Simulation summary

According to HSE06+D3, GeH3Cl [Cmc21] has an effective mass of electrons of 0.57 mₑ.
According to DFT (LDA), Ba2CdO3 [Pnma] has an effective mass of electrons of 0.34 mₑ.
According to DFT-PBEsol, Rb2Pt3S4 [Fmmm] has an effective mass of electrons of 0.84 mₑ.
At the MS2 level, Sr2ScBiSn2O9 [No. 65] shows an effective mass of electrons of 0.54 mₑ.
At the DFT-HSE06 level, HfTiNi2Si2 [No. 160] (-1.5% biaxial (0001) strain at constant perpendicular cell length) shows an effective mass of electrons of 0.56 mₑ.
According to r2SCAN+rVV10, C18H14O2Se2 [P-1] (remark: doubtful) has an effective mass of electrons of 1.14 mₑ.
According to r2SCAN+D4, In2Ga3P5 [Imm2] (+1.6% biaxial strain in the (100) plane, other dimensions held) has an effective mass of electrons of 0.10 mₑ.
According to DFT-PBEsol, MgZnMo2N4 [No. 164] (uniaxial [0001] strain of -2.4%) has an effective mass of electrons of 0.53 mₑ.
According to LAK, Ca4N2HBr [No. 166] has an effective mass of electrons of 0.88 mₑ.
According to r2SCAN+rVV10, GeSc2Te4 [No. 119] has an effective mass of electrons of 0.44 mₑ.
According to DFT-PBEsol, MnGe4S5 [No. 79] (remark: not the ground state; doubtful: the gap is so narrow that the bands may be inverted) has an effective mass of electrons of 0.23 mₑ.
At the r2SCAN+rVV10 level, Hf2Ni2AlAs [No. 122] (uniaxial [001] strain of +1%) (remark: doubtful) shows an effective mass of electrons of 0.53 mₑ.
At the DFT (LDA) level, HfSn4S4Se6 [No. 156] shows an effective mass of electrons of 0.37 mₑ.
According to r2SCAN+D4, C9H11ClN2O [No. 2] (at 0.5 gigapascals) (remark: doubtful) has an effective mass of electrons of 5.11 mₑ.
At the r2SCAN+D3(BJ) level, C14H24Sn2 [No. 12] (remark: doubtful) shows an effective mass of electrons of 2.29 mₑ.
At the DFT-PBEsol level, Tl3WO3F3 [R3] (at 8 GPa) shows an effective mass of electrons of 0.65 mₑ.
According to DFT-HSE06, BaMg2Si2O7 [No. 15] (uniaxial [100] strain of +1%) has an effective mass of electrons of 0.42 mₑ.
At the MS0 level, chalcopyrite BeGeN2 shows an effective mass of electrons of 0.38 mₑ.
According to DFT-HSE06, wurtzite ZnSe [P63mc] (-0.75% uniaxial strain along [1-100]) has an effective mass of electrons of 0.13 mₑ. In the lab, unstrained ZnSe (cubic, F-43m) shows an electron mass of 0.16 m_e.
At the DFT-r2SCAN level, Na6AsPS8 [No. 6] (uniaxial [001] strain of -2%) (remark: doubtful) shows an effective mass of electrons of 2.06 mₑ.
According to DFT (LDA), PbBeZn2Te4 [P3m1] has an effective mass of electrons of 0.66 mₑ.
According to DFT-HSE06, α-silver gallium oxide [No. 166] (+2.25% biaxial (0001) strain at constant perpendicular cell length) has an effective mass of electrons of 0.34 mₑ.
At the DFT-r2SCAN level, Ba10N4SeS3 [No. 1] shows an effective mass of electrons of 0.39 mₑ.
According to HSE06+D3(BJ), C24F16N2 [No. 14] has an effective mass of electrons of 6.76 mₑ.
At the LAK level, A-type lanthanum oxide (uniaxial [11-20] strain of +1%) shows an effective mass of electrons of 1.30 mₑ.
According to HSE06+D3, C8H9NOS [No. 2] (at 3 gigapascals) (remark: doubtful) has an effective mass of electrons of 3.58 mₑ.
According to TM, CaO2 (calcium peroxide) [No. 205] (remark: doubtful) has an effective mass of electrons of 5.39 mₑ.
According to DFT-r2SCAN, HfSiC2 [No. 160] (remark: doubtful) has an effective mass of electrons of 0.75 mₑ.
At the DFT (LDA) level, C16H4Br4N4 [No. 2] (remark: doubtful) shows an effective mass of electrons of 3.24 mₑ.
According to TPSS, YVNO [No. 123] has an effective mass of electrons of 0.34 mₑ.
At the DFT-r2SCAN level, PbCd4Se5 [No. 44] shows an effective mass of electrons of 0.65 mₑ.
At the rVV10 level, C24H16F4I2N2 [No. 2] (uniaxial [010] strain of +1.2%) (remark: doubtful: the k-points may have missed a band edge, or a crossing of bands) shows an effective mass of electrons of 6.96 mₑ.